| Compound | Symmetry | Functional | Result |
|---|---|---|---|
| LiAgB2S4 | I-4 | PET-MAD-S 1.6 (machine-learned potential) | shear modulus (VRH average) 35.68 GPa; Young's modulus (Voigt–Reuss–Hill average) 93.04 GPa; elastic stiffness coefficient c11 130.1 GPa; elastic stiffness coefficient c12 49.06 GPa; elastic stiffness coefficient c13 65.15 GPa; elastic stiffness coefficient c33 95.54 GPa |
| InMnVF6 | P312 | mBEEF | calculated band gap 0.0 eV |